Task: estimate the r²SCAN result for the (150) surface of Ca2CdAs2 in Cmc21.
Answer: E_surf 0.78 J/m²

Task: estimate the r2SCAN+U result for a hexagonal FeInO3(0001) slab in P63/mmc, No. 194 (remark: may be polar).
Answer: E_surf 1.52 J/m²

Task: estimate the r²SCAN result for a ZnIn4P4S(10-11) slab in R3m, No. 160.
Answer: E_surf 0.89 J/m²

Q: What does r²SCAN give for a TaNiAl(211) slab in Amm2, No. 38?
A: The E_surf is 2.57 J/m².

Task: estimate the r²SCAN result for the (211) surface of TiFe7 in Im-3m.
Answer: E_surf 2.52 J/m²

Q: What does r²SCAN give for a BaLaMgRuO6(121) slab in Cm, No. 8 (remark: may be polar)?
A: The E_surf is 1.34 J/m².

Q: What does r²SCAN give for the (013) surface of HoTiFe8Co3 in Imm2?
A: The E_surf is 2.33 J/m².

Task: estimate the r²SCAN result for an AgCd2InS4(100) slab in Pmn21, No. 31.
Answer: E_surf 0.43 J/m²

Q: What does r2SCAN+rVV10 give for a CsHg3Bi(114) slab in I4mm, No. 107?
A: The E_surf is 0.38 J/m².

Q: What does r2SCAN+rVV10 give for the (20-3) surface plane of NbBr4 (niobium tetrabromide) in C2/m, No. 12?
A: The E_surf is 0.15 J/m².

Task: estimate the r²SCAN result for a D03 Fe3Ga(210) slab.
Answer: E_surf 1.97 J/m²

Task: estimate the r²SCAN result for a Mn2GaGe(021) slab in P21, No. 4.
Answer: E_surf 1.08 J/m²